Calculated properties

perovskite potassium magnesium trifluoride [Pm-3m] / DFT-LDA / E_f: -3.54 eV atom⁻¹
BGO (BGO) / r2SCAN0 / E_f: -1.57 eV atom⁻¹
palladium thiophosphate [P-3m1] / r2SCAN meta-GGA / E_f: -0.39 eV atom⁻¹
BST50 [Fm-3m] / BEEF-vdW / E_f: -3.15 eV atom⁻¹